DFT results

| Crystal | Symmetry | Case | Theory | Remark | Formation energy [eV per atom] |
|---|---|---|---|---|---|
| Mg4RhNiAuAg | R3m, No. 160 | superlattice with a 1 + 1 repeat | BLYP | doubtful: it includes the strain energy of another functional's geometry | -0.44 |
| Hf2Zr2C | P4/mmm, No. 123 | superlattice with a 3 + 3 repeat | PET-OMAD-S (machine-learned potential) | - | -0.32 |
| ZrHf2Se | Cmcm, No. 63 | - | MS2 | doubtful: it includes the strain energy of another functional's geometry | -0.68 |
| TaWN | P4/nmm, No. 129 | - | DFT (r2SCAN) | - | -0.83 |
| CsAg2I2Br | Cmcm, No. 63 | - | DFT (r2SCAN) | - | -0.98 |
| TaNb3Co2Ni2 | Cm, No. 8 | superlattice with a 2 + 2 repeat | DFT (r2SCAN) | - | -0.04 |
| BaPb2 | P-3m1, No. 164 | - | hybrid DFT (HSE06) | - | -0.57 |
| Pt2Pd2Ni2AlGa | Pmmm, No. 47 | superlattice with a 1 + 1 repeat | DFT (LDA) | doubtful: it includes the strain energy of another functional's geometry | -0.53 |